YIrCuGe2 in I-4m2, No. 119 / DFT-r2SCAN / CIELAB lightness L* 71 / colour parameter a* 0.00 / b* 0.00 / C* (CIELAB color) 1
Ta5Nb4Mo in P4/mmm, No. 123 / DFT-r2SCAN / CIELAB lightness L* 75 / colour parameter a* 4 / b* -2 / C* (CIELAB color) 4
Y2PO in Pmmn, No. 59 / DFT-r2SCAN / CIELAB lightness L* 57 / colour parameter a* -6 / b* -1 / C* (CIELAB color) 7
Pd3InAl in P2_1/m, No. 11 / DFT-r2SCAN / CIELAB lightness L* 79 / colour parameter a* 1 / b* 4 / C* (CIELAB color) 5
KC8 in Fddd / DFT-r2SCAN / CIELAB lightness L* 73 / colour parameter a* -2 / b* 86 / C* (CIELAB color) 86
Sc2IrAl in P4/mmm, No. 123 / DFT-r2SCAN / CIELAB lightness L* 78 / colour parameter a* 0.00 / b* 2 / C* (CIELAB color) 2
ZrRuPtIn in I-4m2, No. 119 / DFT-r2SCAN / CIELAB lightness L* 77 / colour parameter a* 1 / b* -1 / C* (CIELAB color) 1
IrPdAl2 in P4/mmm, No. 123 / DFT-r2SCAN / CIELAB lightness L* 74 / colour parameter a* 3 / b* 16 / C* (CIELAB color) 16
Ni2GeP in Pbcm, No. 57 / DFT-r2SCAN / CIELAB lightness L* 81 / colour parameter a* -2 / b* 11 / C* (CIELAB color) 11
Ca3Au2Si4 in C2/m, No. 12 / DFT-r2SCAN / CIELAB lightness L* 71 / colour parameter a* -1 / b* 2 / C* (CIELAB color) 2
TmIr3B2 in P6/mmm, No. 191 / DFT-r2SCAN / CIELAB lightness L* 80 / colour parameter a* -3 / b* 9 / C* (CIELAB color) 9
Cu5Au4Zn in C2/m, No. 12 / DFT-r2SCAN / CIELAB lightness L* 84 / colour parameter a* 3 / b* 13 / C* (CIELAB color) 14